MgMnSe₂ (magnesium manganese selenide) (space group P-4m2, tetragonal), +2% biaxial strain in the (001) plane by AM05 => magnetization M 1.25 μB/atom
Ti-Mo-Ru-Co compound Ti₃MoRu₃Co (space group P4mm, tetragonal), +3% biaxial strain in the (100) plane by TM => magnetization M 0.21 μB/atom
CdPb4SeTe4 (space group Imm2) by SevenNet-l3i5 (machine-learned potential) => G_Hill 18.09 GPa, Hill-averaged Young's modulus 45.97 GPa, Poisson's ratio from the Hill-averaged bulk and shear moduli 0.271, isotropic aggregate VP 2.775 km s⁻¹, isotropic aggregate VS 1.556 km s⁻¹, θD^el 159.1 K
Cr-Rh-Cu compound Cr₂Rh₃Cu (space group P4/mmm, tetragonal) by rMGGAC => density of states within about 0.2 eV of the Fermi energy 0.937 states/eV per atom
Cs-Rb-Ag-Bi compound CsRbAgBi (space group P2₁/m, monoclinic) by DD-r²SCANH => theoretical smallest direct gap 1.621 eV
Fe-Ru-Cu compound Fe₂Ru₉Cu (space group P4/mmm, tetragonal), +1.5% biaxial strain in the (001) plane, other dimensions held by DFT-PBEsol => avg. NN distance rNN 2.607 angstrom, distance from ruthenium to the closest atom in its first coordination shell 2.579 angstrom, longest Ru–neighbour distance in the first coordination sphere 2.686 angstrom
La-Ru-Pd compound La₂Ru₃Pd₄ (space group Fmmm, orthorhombic) by DFT (r2SCAN) => enthalpy of formation -0.35 eV/atom
Al₂NP (space group R3m, rhombohedral), at 2 GPa by LC-ωPBE (remark: doubtful) => theoretical energy gap 5.30 eV